Computed values

hybrid DFT (HSE06) predicts that P at an interstitial site in ordered Hf₀.₅Zr₀.₅O₂ [#2] (atomically ordered alloy) (remark: a lower state may be missing; an unsure finite-size correction; the host's gap may be too narrow; this method missed its lab check) has a (+5/+3) thermodynamic transition level above the valence band edge of 1.92 eV and a (+5/+3) thermodynamic transition level below the conduction band edge of 3.53 eV.

HISS predicts that an O vacancy with added 2 H near the interface of amorphous Al2O3 on amorphous InGaZnO4 (1.2 Å into the amorphous Al2O3 from interface 1) (remark: one site in one model; includes a wider rearrangement of the stack; a lower structure may be missing; the passivant doesn't stay bonded at the defect; an unsure charge correction; not checked against measurements) has an energy of reaction for passivation, atoms referenced to H₂ molecules, Fermi energy at midgap of a-InGaZnO₄ (negative = exothermic) of -2.98 eV.

r2SCAN ΔSCF on r2SCAN+rVV10 geometries gives a Hf atom (in Cl3Hf; bonded to 3 Cl, and to 3 O of the surface) of the adsorbed product of the step O-H* + HfCl4 → O-HfCl3* + HCl on OH-terminated m-ZrO₂(001) (7.5 bridging OH nm⁻²) (surface concentration Γ = 0.93 nm⁻²) (remark: not checked against measurements; the product may have lower forms; less sure for a transition metal in a compound) a Hf 4f7/2 binding energy shift relative to Hf bonded to 4 Cl in gas-phase HfCl₄ of -2.47 eV, a Hf 4f7/2 XPS shift due to initial-state effects, relative to Hf with 4 bonded Cl neighbors in HfCl₄ vapor of -1.30 eV and a screening term in ΔEB(Hf 4f7/2) relative to Hf bound to 4 Cl in HfCl₄(g) of -1.17 eV.

HSE06 on r2SCAN geometries gives an O atom (bonded to 1 In and 2 Ga at 1.82 to 2.14 Å) in amorphous InGaZnO_x (In/Ga/Zn molar ratio 1/4/1) (quenched, defect-free, sample ID 1) (remark: such values missed their lab check; a learned potential made the glass) a C_Q (e²qQ/h) of ¹⁷O of 5.82 MHz.